* intermetallic CoCu₂Sn in P4mm, tetragonal: PET-OMat-S (machine-learned potential) C44 45.24 GPa, VRH Poisson's ratio 0.373
* Pd3Ta in I4/mmm, on the lattice of Pd3Cu: MACE-MPA-0 (machine-learned potential) C44 168.6 GPa, VRH Poisson's ratio 0.332, longitudinal wave speed cL in a polycrystal 5.782 km s⁻¹, polycrystalline transverse sound velocity 2.898 km s⁻¹, Debye temperature from elastic wave velocities 395.0 K